First-principles data

La₆AsTe₅ in C2/m; r²SCAN+rVV10; electric field gradient V_zz at As 0.75 ×10²¹ V/m²; EFG asymmetry (As) 0.11; As quadrupolar coupling constant C_Q (absolute value) 5.64 MHz; max. NQR freq. (As) 2.82 MHz
Hf2MoCr3 in R-3m; r²SCAN; electric field gradient V_zz at Hf 3.01 ×10²¹ V/m²; EFG asymmetry (Hf) 0.34; Hf quadrupolar coupling constant C_Q (absolute value) 245 MHz; max. NQR freq. (Hf) 52.0 MHz; electric field gradient V_zz at Mo 4.34 ×10²¹ V/m²; EFG asymmetry (Mo) 0.48
KZn₄As₃ in R-3m; r²SCAN; electric field gradient V_zz at K -1.74 ×10²¹ V/m²; EFG asymmetry (K) 0.00; K quadrupolar coupling constant C_Q (absolute value) 2.54 MHz; max. NQR freq. (K) 1.27 MHz
CsTc(SO4)2 in P-3; r²SCAN; electric field gradient V_zz at Cs 4.90 ×10²¹ V/m²; EFG asymmetry (Cs) 0.09; Cs quadrupolar coupling constant C_Q (absolute value) 0.406 MHz; max. NQR freq. (Cs) 0.087 MHz; electric field gradient V_zz at Tc 20.0 ×10²¹ V/m²; EFG asymmetry (Tc) 0.01
AgCrGeSe₃ in Cmcm; r²SCAN; electric field gradient V_zz at Ge -8.12 ×10²¹ V/m²; EFG asymmetry (Ge) 0.55; Ge quadrupolar coupling constant C_Q (absolute value) 38.5 MHz; max. NQR freq. (Ge) 6.25 MHz
Rb₂NaInSb₂ in Ibam; r²SCAN+rVV10; electric field gradient V_zz at Sb -23.1 ×10²¹ V/m²; EFG asymmetry (Sb) 0.02; Sb quadrupolar coupling constant C_Q (absolute value) 304 MHz; max. NQR freq. (Sb) 91.2 MHz
ScCo₈ in I4/mmm; r²SCAN; electric field gradient V_zz at Sc -0.57 ×10²¹ V/m²; EFG asymmetry (Sc) 0.00; Sc quadrupolar coupling constant C_Q (absolute value) 3.02 MHz; max. NQR freq. (Sc) 0.648 MHz
HfCo₆P₄ in P-6m2; r²SCAN; electric field gradient V_zz at Hf -10.1 ×10²¹ V/m²; EFG asymmetry (Hf) 0.00; Hf quadrupolar coupling constant C_Q (absolute value) 826 MHz; max. NQR freq. (Hf) 177 MHz
Mg₃CuGa₃Ge₂ in P-62m; r²SCAN; electric field gradient V_zz at Mg -0.20 ×10²¹ V/m²; EFG asymmetry (Mg) 0.18; Mg quadrupolar coupling constant C_Q (absolute value) 0.972 MHz; max. NQR freq. (Mg) 0.290 MHz; electric field gradient V_zz at Cu 0.12 ×10²¹ V/m²; EFG asymmetry (Cu) 0.00
NiRhRuO6 in P-31c; r²SCAN+U; electric field gradient V_zz at Ru 1.81 ×10²¹ V/m²; EFG asymmetry (Ru) 0.00; Ru quadrupolar coupling constant C_Q (absolute value) 20.1 MHz; max. NQR freq. (Ru) 6.04 MHz; electric field gradient V_zz at O -4.22 ×10²¹ V/m²; EFG asymmetry (O) 0.75
TaVGaC in P-3m1; r²SCAN; electric field gradient V_zz at Ta 12.4 ×10²¹ V/m²; EFG asymmetry (Ta) 0.00; Ta quadrupolar coupling constant C_Q (absolute value) 951 MHz; max. NQR freq. (Ta) 204 MHz; electric field gradient V_zz at V 0.43 ×10²¹ V/m²; EFG asymmetry (V) 0.00
Ca₂PdAl₃ in R-3m; r²SCAN; electric field gradient V_zz at Ca 0.13 ×10²¹ V/m²; EFG asymmetry (Ca) 0.00; Ca quadrupolar coupling constant C_Q (absolute value) 0.127 MHz; max. NQR freq. (Ca) 0.027 MHz; electric field gradient V_zz at Pd -0.16 ×10²¹ V/m²; EFG asymmetry (Pd) 0.00